Computed values

With r2SCAN+rVV10, we obtain for O solute at the Ru(0001)∥BLG coincidence-lattice interface (most stable site, one solute atom per 0.82 nm², matched at 13:16 surface cells, rotated by 13.9°, graphene strained by -1% and -1%) (remark: an idealized interface, with no sites tried inside the graphene) a shortest O-Ru distance from the solute of 1.91 Å, a shortest O-C distance from the solute of 2.26 Å, a Q_Bader(O solute) of -0.93 e and an atomic volume of the O solute (Voronoi) of 10.4 Å3. With r2SCAN, we obtain for interfacial O in the Ru(0001)/N-TiN(111) coincidence interface (N-terminated TiN) (most favorable segregation site, 1 solute per 1.01 nm², supercell with 16:13 surface cells, rotation angle 13.9°, in-plane strains in TiN of 0.3% and 0.3%) (remark: an idealized interface, with no sites tried inside the TiN) a shortest O-Ru distance from the solute of 1.98 Å, a Q_Bader(O solute) of -0.88 e and an atomic volume of the O solute (Voronoi) of 12.6 Å3.